Calculations on interstitial Ni in wurtzite AlN [P63mc] (charge +1, 1 unpaired electron) with r²SCAN yield a smallest eigenvalue of the on-site force-constant matrix of Ni of 7.9 eV/Å², a Ni self-force constant in the principal direction of intermediate stiffness of 16.0 eV/Å² and a largest eigenvalue of the on-site force-constant matrix of Ni of 18.7 eV/Å².